We ran DFT-PBEsol on a neutral Hg-on-Zn antisite (site 2 of 4) in HgZn4S2Te3 (space group Cm) (30-atom cell, from the pure elements) and found that its formation energy E_f is 0.8 eV.

We ran BEEF-vdW on a neutral missing Sc atom (v_Sc) (12-fold site) in monoclinic Sc5NCl8 (space group No. 12) (28-atom supercell, elemental reference states) (remark: doubtful: it includes the strain energy of another functional's geometry) and found that its formation energy E_f is 1.5 eV.

When a neutral missing Cu atom (v_Cu) in tetragonal InCuNi2 (space group No. 119) (32-atom supercell, elemental reference states) is calculated with DFT-PBEsol, the formation energy E_f is 0.7 eV.

We ran PET-MAD-S 1.6 (machine-learned potential) on neutral In on the Sb site (In_Sb) in rhombohedral GaIn3As3Sb (space group No. 160) (32-atom supercell, elemental reference states) and found that its formation energy E_f is 1.8 eV.

We ran DFT (r2SCAN) on a neutral Zr vacancy (6-fold site) in Zr3N4 (space group R-3m) (28-atom cell, N-rich) (remark: doubtful) and found that its formation energy E_f is 6.8 eV.

We ran DFT (LDA) on a neutral missing Mo atom (Va_Mo) in cubic MoV4Zr (space group No. 216) (24-atom supercell, elemental reference states) (remark: doubtful: it includes the strain energy of another functional's geometry) and found that its formation energy E_f is 4.7 eV.

We ran MACE-MPA-0 (machine-learned potential) on a neutral missing Ni atom (v_Ni) (site 4 of 5) in orthorhombic Ni8PdFeMn2 (space group No. 38) (24-atom supercell, elemental reference states) and found that its formation energy E_f is 1.7 eV.

We ran DFT (r2SCAN) on a neutral Ru vacancy in RuIr3 (space group Pm-3m) (32-atom cell, Ru-rich) and found that its formation energy E_f is 1.6 eV.

We ran DFT-PBEsol on a neutral Rh-on-Li antisite in LiScRhSb (space group F-43m) (64-atom cell, from the pure elements) and found that its formation energy E_f is 1.1 eV.

We ran PET-MAD-S 1.6 (machine-learned potential) on the neutral Sb self-interstitial (Sb_i) in CuPt-ordered In0.5Ga0.5Sb (space group No. 160) (28-atom supercell, elemental reference states) and found that its formation energy E_f is 2.4 eV.

We ran DFT (LDA) on the neutral Cu interstitial (Cu_i) in tetragonal CdNa2SiSe4 (space group No. 121) (32-atom supercell, elemental reference states) (remark: doubtful: it includes the strain energy of another functional's geometry) and found that its formation energy E_f is 1.9 eV.

When a neutral missing Cd atom (v_Cd) (site 4 of 4) in trigonal HgCd2Te3 (space group No. 156) (36-atom supercell, elemental reference states) is calculated with DFT-PBEsol (remark: doubtful), the formation energy E_f is 2.3 eV.

We ran DFT (r2SCAN) on a neutral missing Ge atom (v_Ge) (site 2 of 10) in monoclinic Ge10SiC (space group No. 8) (36-atom supercell, elemental reference states) and found that its formation energy E_f is 2.5 eV.

We ran DFT (r2SCAN) on neutral Rh on the Sn site (Rh_Sn) in hexagonal Sn2Rh3Y (space group No. 183) (36-atom supercell, elemental reference states) and found that its formation energy E_f is 2.2 eV.

When neutral Cr on the S site (Cr_S) (next to 2 Cr, 1 Ga and 1 Mn) in rhombohedral GaCr3Mn2S8 (space group No. 166) (28-atom supercell, elemental reference states) is calculated with hybrid DFT (HSE06) (remark: doubtful: it includes the strain energy of another functional's geometry), the formation energy E_f is 6.4 eV.

We ran r2SCAN+D3(BJ) on neutral Zr on the Hf site (Zr_Hf) in trigonal ZrHf2S4Se2 (space group No. 164) (36-atom supercell, elemental reference states) (remark: doubtful) and found that its formation energy E_f is 0.1 eV.

When a neutral missing Te atom (v_Te) (site 2 of 2) in a sheet of In8Te2Se3S3 (32-atom supercell, elemental reference states) is calculated with PET-OMat-S (machine-learned potential), the formation energy E_f is 1.5 eV.

When a neutral missing O atom (v_O) (site 2 of 2) in triclinic Mn2Ca2O2SSe (space group No. 1) (32-atom supercell, elemental reference states) is calculated with hybrid DFT (HSE06), the formation energy E_f is 5.2 eV.

When a neutral missing Au atom (v_Au) (10-fold site) in triclinic Au10Pd2Ca (space group No. 2) (26-atom supercell, elemental reference states) is calculated with SevenNet-0 (machine-learned potential), the formation energy E_f is 0.5 eV.

We ran hybrid DFT (HSE06) on a neutral missing Zr atom (v_Zr) (site 3 of 3) in monoclinic Ta5Zr3C8 (space group No. 8) (48-atom supercell, elemental reference states) (remark: doubtful: it includes the strain energy of another functional's geometry) and found that its formation energy E_f is 8.0 eV.

When a neutral Pt vacancy in La4PtZn3 (space group P4/mmm) (32-atom cell, from the pure elements) is calculated with rev-vdW-DF2 (remark: doubtful: it includes the strain energy of another functional's geometry), the formation energy E_f is 2.3 eV.

We ran hybrid DFT (HSE06) on a neutral O vacancy (4-fold site) in In2TiO5 (space group Cmcm) (32-atom cell, from the pure elements) and found that its formation energy E_f is 3.9 eV.

We ran hybrid DFT (HSE06) on the neutral Be self-interstitial (Be_i) in tetragonal CdBeSe2 (space group No. 115) (32-atom supercell, elemental reference states) (remark: doubtful: it includes the strain energy of another functional's geometry) and found that its formation energy E_f is 2.7 eV.

When neutral Ga on the Ag site (Ga_Ag) in tetragonal Ga2InAg (space group No. 123) (32-atom supercell, elemental reference states) is calculated with DFT (r2SCAN), the formation energy E_f is 0.1 eV.